First-principles data

LaCoC₂ (Cc, #9), (010) face, t_film = 13.5 Å / WC / valence band maximum below the vacuum level: 2.96 eV
Hf₃Se₄Te₂ (C2/m, #12), atomically thin sheet, 1-layer slab / rVV10 / valence band maximum below the vacuum level: 5.04 eV